Simulation summary

Calculations on a single Co adatom on a coherently strained Ir bilayer on a substrate of Ru(0001) with r2SCAN+rVV10 (remark: the added element's arrangement is assumed) yield a minimum adatom–Ir distance at the TS of the lowest-barrier hop of 2.37 Å, a height above the topmost atom of the clean surface at the saddle point of the lowest-barrier hop of 1.90 Å, a net atomic charge from Bader analysis at the saddle of the easiest hop of 0.52 e and an adatom spin moment magnitude (Hirshfeld) at the lowest-barrier hopping saddle point of 2.28 μB.
Calculations on Pca2₁ ZrO2 with La on 9.38% and V on 9.38% of the cation sites (zero stress, one Zr26La3V3O64 special quasirandom structure (SQS)) with r2SCAN+rVV10 (remark: the polar phase is strongly distorted) yield an average Born effective charge of La of 4.36 e, an average Born effective charge of Zr of 5.43 e, an average Born effective charge of V of 5.30 e and an average Born effective charge of O of -2.66 e.
Calculations on a complex of a Si vacancy and 4 added H near the a-SiO2/a-InGaZnO4 interface (1.8 Å into the a-SiO2 from interface 1) with HSE06 hybrid DFT (remark: one site in one model; includes a wider rearrangement of the stack; not checked against measurements) yield an Eb (positive = bound) vs. 4 isolated interstitial H atoms 4.1 Å into a-SiO2, EF at the VBM of a-InGaZnO4 of -2.01 eV and a binding energy relative to 4 separated H interstitials 4.1 Å deep in amorphous SiO2 (positive for binding), with the Fermi level at the a-InGaZnO4 midgap of 4.05 eV.
With r2SCAN molecular dynamics, we obtain for the Al primary knock-on atom (PKA) in AlSb (space group F-43m) (E_recoil = 15.7 eV, single run, T = 0 K, N = 144 atoms, CN = 4 (Sb), PKA direction [1 1 0.17], 28° off the PKA→Sb bond vector, impact parameter b = 0.5 Å to Al 4.3 Å ahead) a distance between the recoiling atom and its original site 3.19 fs into the recoil of 0.34 Å, a distance between the recoiling atom and its original site 5.37 fs into the recoil of 0.56 Å, a distance between the recoiling atom and its original site 7.65 fs into the recoil of 0.78 Å, a distance between the recoiling atom and its original site 11.5 fs into the recoil of 1.11 Å, a distance between the recoiling atom and its original site 16.16 fs into the recoil of 1.40 Å and a distance between the recoiling atom and its original site 24.92 fs into the recoil of 1.88 Å.
Calculations on wurtzite Al0.67Sc0.33N co-doped with Zn (2.08% of cation sites) and Si (2.08% of cation sites) (stress-free, one Al30Sc16SiZnN48 SQS, homogeneous ferroelectric reversal along the path through the layered-hexagonal nonpolar reference) with r2SCAN+rVV10 yield an average displacement of the anions with respect to the cations of 1.059 Å and an effective anion charge averaged over the switching path of -3.02 e.
Calculations on the aqueous equilibrium [Cu(C2H4NO2)2(H2O)2] + C2H4NO2⁻ ⇌ [Cu(C2H4NO2)3]⁻ + 2 H2O (ligand, in any protonation state: glycinate) with r2SCAN-D4/SMD//B3LYP-D4 with 12 explicit outer waters (remark: the same calculation in ωB97M-V/SMD missed its lab check; the method's mean absolute error on like measurements is 2.9 log units) yield a binding constant expressed as log10 K at 25 °C of 0.7.
With optB88-vdW//rev-vdW-DF2, we obtain for the reaction CoCp2* → Co(Cp)* + (Cp)* on Co/Si-terminated CoSi(100) precovered with 14.1 Si per nm² (slab cell with a surface area of 1.56 nm²) (remark: the same calculation in rev-vdW-DF2 missed its lab check on clean surfaces' barriers; DFT didn't follow the whole path) an energy barrier for the surface reaction from the adsorbed initial state of 1.26 eV and a transition-state level on the energy profile, with the gas-phase reactant as zero of -0.02 eV.
With RPBE-D3//r2SCAN+rVV10, we obtain for adsorbed SiF4 on clean GaN(10-10) (molecular adsorption, coverage 1.01 nm⁻²) (remark: not checked against measurements; partly dissociated, with a bond stretched by over 18%) an adsorption energy (negative if bound) of -1.84 eV.
Calculations on a free-standing 5.06 nm thick (110) film of NiAl (space group Pm-3m) (25 atomic layers) with RPBE on rescaled r2SCAN geometries (remark: not checked against measurements) yield an energy per atom relative to the bulk crystal at 0 K of 0.043 eV atom⁻¹ and an excess energy per unit nominal surface area at 0 K of 1.44 J/m^2.
Calculations on yttrium-doped, cation-deficient ZnO, hexagonal BN-like polymorph with planarity enforced, 12.5% dopant and 6.25% compensating vacancies on cation sites (zero stress, one Zn39Y6O48 special quasirandom structure (SQS)) with r2SCAN+rVV10 (remark: the same calculation in HSE06 missed its lab check) yield a computed band gap Eg (counting any defect levels) of 1.57 eV.
With r2SCAN meta-GGA, we obtain for an In atom (bonded to 5 O; 3.64 Å from the defect) at an O vacancy holding two H (charge +2; as one H on metal and a hydroxyl; the missing O was bonded to 3 In and 1 Zn; nearest metals Zn at 1.7 Å, In at 2.0 Å, In at 2.6 Å, In at 3.0 Å and In at 3.6 Å) in amorphous In-Zn oxide (In:Zn = 1:3) (remark: such values missed their lab check, which had only other elements; a learned potential made the glass) a C_Q(¹¹⁵In) of 262 MHz and a quadrupolar asymmetry of 0.47.
With HSE06 hybrid DFT, we obtain for the complex formed by interstitial O and substitutional Nb on the Hf site (O_i–Nb_Hf) in monoclinic HfO2 (charge -2, spin 1/2, about C1 symmetry, nucleus: Hf with 7 O at 2.03 to 2.33 Å, 3.41 Å from the atom with the most spin) (remark: hardly checked against measurements for such a metal; the isotropic part lacks core polarization) an A_iso(¹⁷⁷Hf) of 9.81 MHz and a ¹⁷⁷Hf anisotropic hyperfine parameter b (A∥ = a + 2b) of 0.38 MHz.
Calculations on substitutional Tc on the Mg site (Tc_Mg) in MgO (space group Fm-3m) (charge +1, spin 1, about D4h symmetry, nucleus: O with 6 Mg at 2.07 to 2.12 Å, 4.69 Å from the atom with the most spin, mean of 16 alike) with r2SCAN on HSE06 geometries yield a CQ(¹⁷O) of -0.10 MHz and a Voronoi spin population of the atom of 0.001 electrons.
Calculations on the aqueous cleavage of the Si-Si bond of SiH(OH)-SiH2 in the ring SiH(OH)(SiH2)5 (a cluster model of amorphous silicon) by OH⁻ (3 further explicit waters, etchant at 1 mol/L, associative path) with ωB97M-V/SMD//B3LYP-D4 (remark: this method missed its lab check) yield a ΔG‡(25 °C, largest rise from reactants or any earlier minimum) of 54.0 kJ mol⁻¹, a log10 of the Eyring rate constant per bond (s⁻¹) at 25 °C and 1 M etchant of 3.3 and a decimal logarithm of the second-order Eyring rate coefficient per bond in dm³ mol⁻¹ s⁻¹ at 25 °C and infinite dilution of 6.1.
With r2SCAN+rVV10, we obtain for a shorted capacitor of tetragonal (P4mm) BaTiO3 (001) between Fe(001) electrodes (16 cation planes thick, ending in TiO2 below and BaO above, bcc Fe strained to fit the film, abrupt single-domain model, polarized away from the top interface, planes counted from the interface that the polarization points away from) (remark: not checked against measurements) a mean cation Bader charge q_Bader in cation plane 1 of 1.45 e, a mean cation Bader charge q_Bader in cation plane 2 of 2.27 e, a mean cation Bader charge q_Bader in cation plane 3 of 1.56 e, a mean cation Bader charge q_Bader in cation plane 4 of 2.28 e, a mean cation Bader charge q_Bader in cation plane 5 of 1.56 e and a mean cation Bader charge q_Bader in cation plane 6 of 2.29 e.
Calculations on the recoil ejection of SiF from the surface of initially bare β-Si3N4(10-10), then modified (added HF: 0.8 per nm²) (T = 0 K, supercell area 1.32 nm², one trajectory following a 15.37 eV outward normal recoil of the whole SiF species, with its Si atom 1.58 Å deeper than the topmost atom and 3 Si–N bonds to the surface) with r2SCAN molecular dynamics yield a maximum restoring force on SiF of 10.3 eV/Å, a height gain of the SiF at peak restoring force of 0.86 Å, a SiF exit angle relative to the normal as it clears the surface of 11 °, an in-plane translational energy of SiF on leaving the surface of 0.04 eV, a rotational and vibrational kinetic energy of SiF on leaving the surface of 0.09 eV and a kinetic energy of the substrate when the SiF group clears the surface of 1.42 eV.
With harmonic transition-state theory on rev-vdW-DF2, we obtain for the reaction Ti(HN(CH3)2)(N(CH3)2)2Cp(NH)* → Ti(N(CH3)2)2Cp(NH)* + HN(CH3)2* on N/Ti-terminated TiN(100) (remark: this method missed its lab check on barriers; only an estimate, as no saddle converged) a log10(kf/s⁻¹) at 200 °C of 12.3, a log10(kf/s⁻¹) at 300 °C of 12.6, a log10(kf/s⁻¹) at 400 °C of 12.8 and a log10(k_rev/s⁻¹) at 300 °C, per site at unit coverages of 7.0.
Calculations on an O atom (bonded to 1 Ga and 3 Zn; 3.08 Å from the defect) at interstitial H (charge +1; as a hydroxyl; nearest metals Zn at 2.3 Å, Zn at 2.5 Å, Zn at 2.5 Å, Zn at 2.6 Å and Ga at 2.8 Å) in amorphous multicomponent oxide with In, Ga and Zn cations in a mole ratio of 2:1:3 with LAK on r2SCAN geometries (remark: such values missed their lab check; a learned potential made the glass) yield an electric quadrupole coupling constant C_Q of the O-17 nucleus of 2.63 MHz.
Calculations on a C atom (bonded to 3 H and N; one of 2 alike) of intact adsorbed SiMe3(NMe2) on bare Pt(111) surface (adsorbate coverage of 0.94 per nm²) with r2SCAN ΔSCF on r2SCAN+rVV10 geometries (remark: not checked against measurements) yield a core-level C 1s binding-energy shift (relative to C bonded to 3 H and N in gaseous SiMe3(NMe2), after adding the adsorbate-free surface's work function) of -0.41 eV, an initial-state C 1s CLS (ref.: C bonded to 3 H and N in gas-phase DMATMS, work function Φ of the adsorbate-free surface added) of 1.99 eV and a relaxation contribution to the C 1s XPS chemical shift (referenced to C with 3 H and one N as bonded neighbors in TMSDMA vapor, work function of the surface before adsorption added) of -2.40 eV.
Calculations on the protonolysis reaction RuOClF3(g) + HCl(g) → RuOCl2F2(g) + HF(g) with r2SCAN-D4//ωB97X-D3(BJ) (remark: the same calculation in ωB97M-V missed its lab check on transition metals' reaction enthalpies) yield an enthalpy of reaction at 298 K of -32.2 kJ mol⁻¹.
With HSE06 hybrid DFT, we obtain for a Ga vacancy near the interface of SiO2 on the polar faces of GaN (6.0 Å into GaN from interface 1, Ga-face GaN (0001) / SiO2, 4-fold N coordination) (remark: one site in one model; this method missed its lab check) a (0/-1) charge transition level above the VBM of GaN of 1.40 eV, a CTL (0/-1) depth below the GaN CBM of 1.81 eV, a Fermi level above the amorphous SiO2 VBM at which charge states 0 and -1 have equal formation energy of 2.42 eV and a trap level (0/-1) below EC of a-SiO2 of 5.06 eV.
Calculations on an O atom (neighbours Ga at 1.88 Å (which has 4 O), Zn at 1.93 Å (4 O), Zn at 2.08 Å (4 O), Zn at 2.11 Å (4 O); 2.5 Å from the defect) at an O vacancy (charge +2; the missing O was bonded to 1 In, 1 Ga and 2 Zn; nearest metals Zn at 2.1 Å, In at 2.2 Å, Zn at 2.3 Å, Ga at 2.6 Å and Ga at 3.6 Å) in a-InGaZnO4 (cooling rate 3 K/ps) with r2SCAN with a full core hole (remark: such values missed their lab check; a learned potential made the glass; includes a lasting rearrangement of the glass) yield an O K-edge absorption onset shift relative to the same atom without the defect of -0.10 eV and an O K-edge XAS centroid shift vs. the same atom in the defect-free structure of -0.05 eV.
Calculations on the complex formed by C at an interstitial site and Au at a substitutional site (C_i–Au_Si) in Si-I (N↑ − N↓ equivalent to 0 μB at q = -1 and 1 μB at q = -2) with HISS (remark: the same atoms are lower as another defect; the spin is unsure; may be a broken-symmetry spin state; such values missed their lab check) yield an E(q = -1, Req of q = -2) − E(q = -1, Req of q = -1) of 0.12 eV, a Huang–Rhys factor S for relaxation in charge state -1 from the geometry of charge state -2 of 5.2, an effective vibrational quantum ħΩ at charge -1 along the generalized coordinate Q between charge states -1 and -2 of 22 meV, an E(q = -2, Req of q = -1) − E(q = -2, Req of q = -2) of 0.11 eV, a Huang–Rhys factor S for relaxation in charge state -2 from the geometry of charge state -1 of 5.0 and an effective vibrational quantum ħΩ at charge -2 along the generalized coordinate Q between charge states -1 and -2 of 22 meV.
With HSE06 on r2SCAN geometries, we obtain for a Zn atom (with a share of the trapped electrons; neighbours O at 1.96, 2.06 and 2.20 Å; nearest metal Zn at 2.42 Å; 2.44 Å from the defect) at interstitial H (charge -1; as a hydroxyl; nearest metals Zn at 2.3 Å, Zn at 2.3 Å, Zn at 2.4 Å, Zn at 2.6 Å and Zn at 2.9 Å) in amorphous Ga-Zn oxide (Ga:Zn = 1:5) (remark: such values missed their lab check; a learned potential made the glass; it may ionize in a larger cell; metals trap two of the electrons, and in HSE06 such forms are almost never as stable as charge +1; includes a lasting rearrangement of the glass) a ⁶⁷Zn quadrupole coupling C_Q (eQV_zz/h) of -25.6 MHz and a quadrupolar asymmetry of 0.68.
With RPBE on r2SCAN geometries, we obtain for Au at an interstitial site (Au_i) in Ni3Si (space group Pm-3m) (remark: not checked against measurements; it pushes an atom of Ni off its site) an Au defect formation energy (reference: elemental bulk Au) of 4.18 eV.
With binary-encounter-Bethe (BEB) theory on G0W0 levels//ωB97X-D3(BJ), we obtain for gaseous SiCpH (name: (cyclopentadienyl)hydridosilicon) (remark: not checked against measurements) an electron-impact ionisation rate coefficient for Maxwellian electrons at kT = 2 eV of 9e-16 m³/s, an electron-impact ionisation rate coefficient for Maxwellian electrons at kT = 3 eV of 5.7e-15 m³/s, an electron-impact ionisation rate coefficient for Maxwellian electrons at kT = 5 eV of 3e-14 m³/s and an electron-impact ionisation rate coefficient for Maxwellian electrons at kT = 10 eV of 1.3e-13 m³/s.
With RPBE, we obtain for B diffusion in fcc Cu (bulk) (remark: the same calculation in r2SCAN missed its lab check) an overall diffusion activation energy (migration plus any defect formation) of 0.88 eV.
With GGA-PBEsol, we obtain for O atoms randomly occupying interstitial sites in Co2Si (space group Pnma) (concentration of 3.1 per 100 lattice sites, magnetic moments initialized parallel) a typical dNN(O–O) of 4.41 Å, a typical distance d(O–Si) to the closest Si atom of 1.79 Å, a typical distance d(O–Co) to the closest Co atom of 1.99 Å, a typical dNN(Si–Si) of 3.02 Å, a typical distance d(Si–Co) to the closest Co atom of 2.26 Å and a typical dNN(Co–Co) of 2.47 Å.
With HSE06 (partly with r2SCAN force constants) + T-matrix, we obtain for substitutional Ti on the C site (Ti_C) in β-CSi (spin-1/2 defect with net charge +1, off-site Ti in a vacancy-interstitial-type geometry) (remark: not checked against measurements; the defect's scattering is probably a little low; a charged defect's resonance can depend on the cell's size; leaves out scattering by the defect's spin or reorientation; from a small supercell, whose images affect the defect strongly) a minimum resonant phonon-scattering frequency, sharp or broad, from the phase shifts δ(ω) of 4.8 THz.
With r2SCAN meta-GGA, we obtain for the complex formed by a vacant N site and substitutional Si on the Al site (Va_N–Si_Al) in 2H-AlN (N↑ − N↓ equivalent to 0 μB at q = -2 and 1 μB at q = -3) (remark: one charge is never the lowest (negative U); such values missed their lab check) an E(q = -2, Req of q = -3) − E(q = -2, Req of q = -2) of 0.99 eV and an E(q = -3, Req of q = -2) − E(q = -3, Req of q = -3) of 1.09 eV.
Calculations on O_i near the a-HfO2/a-In2O3 interface (1.4 Å into the amorphous In2O3 layer from interface #1, charge-+2 geometry bonded to 2 In + 1 O, charge--2 geometry bonded to 4 In, EF at a-In2O3 VBM, against the O2 molecule) with HSE06 hybrid DFT (remark: one site in one model; its depth differs with its charge; not checked against measurements) yield a formation energy, charge state +1 of -0.15 eV.
With rev-vdW-DF2, we obtain for an ordered monolayer of the sulfonic acid C8H18O3S (R-SO3H → RSO3* + H*, R = octyl, H* on a surface anion) on adsorbate-free β-phase Ga2O3(010) (molecules packed at 2.91 per nm², 2 to a cell) (remark: not checked against measurements; the uncoated surface has a lower, rebuilt form) a grafting energy per molecule from the vapour onto the ungrafted surface (favourable when negative) of -3.45 eV and a monolayer formation energy per unit area from the uncoated surface and the gas (negative if favourable) of -10.1 eV/nm².